Calculated properties

r2SCAN+D3(BJ) predicts that Pd4Cu (I4/mmm) has an average DOS within approximately ±0.2 eV of the Fermi level of 1.532 states/eV per atom.
HSE06 gives the (1 0 0) face of IrIn (C2/m, No. 12) (slab thickness = 17.4 Å) (remark: doubtful: the cells may differ in a second way, such as a distortion that only some of them made, so their differences needn't come from the stated change) an average DOS within approximately ±0.2 eV of the Fermi level of 0.482 states/eV per atom.
HSE06 gives the (112̄0) face of WMo₂Ru₃ (P6̄m2, No. 187) (slab thickness = 6.9 Å) an average DOS within approximately ±0.2 eV of the Fermi level of 0.827 states/eV per atom.
r2SCAN+SOC gives the (0 1 0) face of La₂AgF₈ (C2/m, No. 12) (slab thickness = 5.6 Å) an average DOS within approximately ±0.2 eV of the Fermi level of 0.389 states/eV per atom.
PBEsol gives the (1 1 0) face of La₂ScAg (P4mm, No. 99) (slab thickness = 20.1 Å) an average DOS within approximately ±0.2 eV of the Fermi level of 1.341 states/eV per atom.
HSE06 predicts that Mg₂YPd₄Al (R3̄m, No. 166) has an average DOS within approximately ±0.2 eV of the Fermi level of 0.330 states/eV per atom.
v2-sregTM gives the (1 1 0) face of La₄PdAg₃ (P4/mmm, No. 123) (slab thickness = 13.2 Å) (remark: doubtful) an average DOS within approximately ±0.2 eV of the Fermi level of 1.084 states/eV per atom.
r²SCAN gives the (112̄0) face of TiNb₃C₂As₂ (P3m1, No. 156) (slab thickness = 6.5 Å) an average DOS within approximately ±0.2 eV of the Fermi level of 0.492 states/eV per atom.
LDA predicts that the (1 0 0) face of orthorhombic chromium monoboride (slab thickness = 5.8 Å) has an average DOS within approximately ±0.2 eV of the Fermi level of 0.980 states/eV per atom.
PBEsol gives Ca5Zn4Ga (P4/mmm) an average DOS within approximately ±0.2 eV of the Fermi level of 0.629 states/eV per atom.
HSE06 gives a (001) film of HfZrCuSi4 (about 7 Å thick (on the ordered crystal's own axes), with Ag for the outermost Cu) an average DOS within approximately ±0.2 eV of the Fermi level of 0.248 states/eV per atom.
r2SCAN+rVV10+SOC gives an isolated sheet of TaMoSe₄ (Pmma, No. 51) (2-layer stack) an average DOS within approximately ±0.2 eV of the Fermi level of 0.510 states/eV per atom.
r²SCAN gives the (1 1 0) face of Ir₃Ga₂Al (P4/mmm, No. 123) (slab thickness = 8.5 Å) (remark: doubtful) an average DOS within approximately ±0.2 eV of the Fermi level of 0.426 states/eV per atom.
HISS gives the (1 1 0) face of NbPt₂ (I4/mmm, No. 139) (slab thickness = 7.2 Å) an average DOS within approximately ±0.2 eV of the Fermi level of 0.456 states/eV per atom.
HISS predicts that the (112̄0) face of Ru₂Ni₂Cu₃ (R3m, No. 160) (slab thickness = 6.4 Å) has an average DOS within approximately ±0.2 eV of the Fermi level of 0.271 states/eV per atom, a spin polarization near the Fermi level of -18.94 % and a largest on-site spin moment of 1.824 Bohr magnetons.
mBEEF predicts that the (0 0 1) face of Zr₈Au (I4/mmm, No. 139) (slab thickness = 8.4 Å) has an average DOS within approximately ±0.2 eV of the Fermi level of 0.949 states/eV per atom.
PBEsol gives the (1 1 0) face of NbMo₂Pt (Ama2, No. 40) (slab thickness = 10.2 Å) an average DOS within approximately ±0.2 eV of the Fermi level of 0.977 states/eV per atom.
LDA predicts that the (1 1 0) face of Pd₃CuGa₂ (P4/mmm, No. 123) (slab thickness = 6.6 Å) (remark: doubtful) has an average DOS within approximately ±0.2 eV of the Fermi level of 0.262 states/eV per atom.
PBEsol gives the (1 1 0) face of VPd₂Cu (P4/mmm, No. 123) (slab thickness = 9.6 Å) an average DOS within approximately ±0.2 eV of the Fermi level of 0.835 states/eV per atom.
mBEEF gives a (110) surface slab of ScHf₃Pt₂ (around 8 Å in thickness, indices relative to the ordered structure's axes) an average DOS within approximately ±0.2 eV of the Fermi level of 0.880 states/eV per atom.
r²SCAN predicts that A15 molybdenum has an average DOS within approximately ±0.2 eV of the Fermi level of 0.515 states/eV per atom.
r2SCAN+rVV10 gives PtNb₂S₆ (C2/m, No. 12) an average DOS within approximately ±0.2 eV of the Fermi level of 0.136 states/eV per atom.
BEEF-vdW gives the (0 0 1) face of PtPd₈ (I4/mmm, No. 139) (slab thickness = 5.8 Å) (remark: doubtful) an average DOS within approximately ±0.2 eV of the Fermi level of 2.357 states/eV per atom.
PBEsol gives the (1 0 0) face of MoCr₃Rh₄ (I4/mmm, No. 139) (slab thickness = 9.3 Å) (remark: not the ground state; doubtful) an average DOS within approximately ±0.2 eV of the Fermi level of 1.186 states/eV per atom, a spin polarization near the Fermi level of 10.24 % and a largest on-site spin moment of 2.991 Bohr magnetons.
HSEsol gives MnRh₅Cu₂ (I4/mmm, No. 139) an average DOS within approximately ±0.2 eV of the Fermi level of 0.694 states/eV per atom, a spin polarization near the Fermi level of 32.05 % and a largest on-site spin moment of 4.046 Bohr magnetons.
r²SCAN gives Pd₂Sn (P6̄2m, No. 189) (remark: doubtful) an average DOS within approximately ±0.2 eV of the Fermi level of 0.276 states/eV per atom.
r2SCAN+D3(BJ) predicts that ScPd₇As₂ (I4/mmm, No. 139) has an average DOS within approximately ±0.2 eV of the Fermi level of 0.402 states/eV per atom.
HSE06 predicts that NbRh4Al5 (P4/mmm) has an average DOS within approximately ±0.2 eV of the Fermi level of 0.229 states/eV per atom.
PBEsol predicts that a (112̄0) surface slab of CoCu₂Al (about 8 Å thick, with tin in place of the outermost aluminum) has an average DOS within approximately ±0.2 eV of the Fermi level of 0.732 states/eV per atom, a spin polarization near the Fermi level of -40.63 % and a largest on-site spin moment of 1.556 Bohr magnetons.
N12 gives the (1 0 0) face of SrAuZnSi₂ (I4̄m2, No. 119) (slab thickness = 6.4 Å) an average DOS within approximately ±0.2 eV of the Fermi level of 0.424 states/eV per atom.
r²SCAN predicts that a (100) surface slab of V₆Mo (~9 Å slab cut parallel to {332} of the cubic parent structure, with Nb occupying the outermost V sites) has an average DOS within approximately ±0.2 eV of the Fermi level of 1.240 states/eV per atom.
HSE12s gives the (110) surface of MoCr (Pm-3m) (10.5 Å film) an average DOS within approximately ±0.2 eV of the Fermi level of 0.562 states/eV per atom.